First-principles data

Task: estimate the r²SCAN result for a two-dimensional crystal of Re2S3Se (remark: doubtful: it includes the strain energy of another functional's geometry).
Answer: formation energy -0.36 eV per atom